Simulation summary

vitreous GeS2, one Kr atom, at one cell's lowest site, centred 3.81 Å from the nearest atom of the undisturbed glass, closest contact Kr to S 3.82 Å / r2SCAN on r2SCAN+rVV10 geometries (remark: not checked against measurements; a learned potential made the glass) / solution energy (relative to the free gas, negative if bound) -0.09 eV
trigonal Al3Ni2 in P-3m1, No. 164, vanadium at the Ni position / PBEsol on r2SCAN geometries (remark: not checked against measurements) / V impurity formation energy, referenced to bulk V and bulk Ni 3.02 eV
added Rh atom in a-SiCN:H (H content 21 at.%), charge 0, mean over cells' lowest sites / PBEsol on r2SCAN geometries (remark: not checked against measurements; the glass is a bond-switching model; the guest binds to a flaw of the glass in some cells; the glass settled further in some cells) / heat of solution relative to bulk Rh 0.53 eV / E_sol vs. isolated Rh atom -6.14 eV
cubic CoSi2 (cobalt disilicide) in Fm-3m, No. 225, interstitial Ir (Ir_i) / RPBE on r2SCAN geometries (remark: not checked against measurements; it pushes an atom of Co off its site) / heat of solution of Ir from bulk iridium -0.65 eV
hexagonal NbSi2 (niobium disilicide) in P6222, No. 180, Pd at the Si position (Pd_Si) / RPBE on r2SCAN geometries (remark: not checked against measurements) / Pd impurity formation energy, referenced to bulk Pd and bulk Si 1.01 eV
orthorhombic Ni2Si (dinickel silicide) in Pnma, No. 62, Bi at the Ni position (Bi_Ni), the lowest of the inequivalent sites / PBEsol on r2SCAN geometries (remark: not checked against measurements) / Bi impurity formation energy, referenced to bulk Bi and bulk Ni 5.53 eV
added Ta atom in a-SiCN:H (H content 39 at.%), charge +2, Fermi level at mid-gap, mean over cells' lowest sites / r²SCAN (remark: not checked against measurements; the glass is a bond-switching model; the glass settled further in some cells) / heat of solution relative to bulk Ta 4.07 eV / E_sol vs. isolated Ta atom -3.85 eV
hexagonal TaSi2 (tantalum disilicide) in P6222, No. 180, Cr at the Si position (Cr_Si) / RPBE on r2SCAN geometries (remark: not checked against measurements) / Cr impurity formation energy, referenced to bulk Cr and bulk Si 1.54 eV
hexagonal NbN (niobium nitride) in P-6m2, No. 187, Fe at the Nb position (Fe_Nb) / optB86b-vdW on r2SCAN geometries (remark: not checked against measurements) / Fe impurity formation energy, referenced to bulk Fe and bulk Nb 2.80 eV
tetragonal TiAl3 (titanium trialuminide) in I4/mmm, No. 139, Cd at the Ti position (Cd_Ti) / PBEsol on r2SCAN geometries (remark: not checked against measurements) / Cd impurity formation energy, referenced to bulk Cd and bulk Ti 2.65 eV
Ti5Si3 in P63/mcm, F trapped at a vacancy of Ti, the lowest of the inequivalent Ti sites, F next to 5 Ti, including the vacancy's formation, F taken from HF with release of H2, removed Ti referred to the pure element / RPBE on rescaled r2SCAN geometries (remark: not checked against measurements; a site further from the vacancy may bind it more) / E_sol (no ZPE) 1.97 eV / dissolution energy with r2SCAN zero-point correction 1.91 eV
cubic AlMo3 in Pm-3n, No. 223, interstitial He (He_i), most stable site, He taken from He gas / RPBE on rescaled r2SCAN geometries (remark: not checked against measurements) / E_sol (no ZPE) 5.14 eV / dissolution energy with r2SCAN zero-point correction 5.23 eV
cubic RuSi (ruthenium monosilicide) in Pm-3m, No. 221, Cd at the Ru position (Cd_Ru) / PBEsol on r2SCAN geometries (remark: not checked against measurements; may not be converged with the cell's size) / Cd impurity formation energy, referenced to bulk Cd and bulk Ru 4.68 eV
tetragonal WSi2 (tungsten disilicide) in I4/mmm, No. 139, Y at the Si position (Y_Si) / RPBE on r2SCAN geometries (remark: not checked against measurements; may not be converged with the cell's size) / Y impurity formation energy, referenced to bulk Y and bulk Si 3.32 eV
tetragonal N5Ta4 in I4/m, No. 87, Bi at the Ta position (Bi_Ta), rich limits set by the pure elements or spontaneous vacancies, ignoring other compounds / PBEsol on r2SCAN geometries (remark: not checked against measurements) / dissolution energy of Bi from bulk Bi (Ta-rich) 7.78 eV / dissolution energy of Bi from bulk Bi (N-rich) 4.95 eV
hexagonal TiB2 (titanium diboride) in P6/mmm, No. 191, Zr at the Ti position (Zr_Ti) / optB86b-vdW on r2SCAN geometries (remark: not checked against measurements; may not be converged with the cell's size) / Zr impurity formation energy, referenced to bulk Zr and bulk Ti 0.68 eV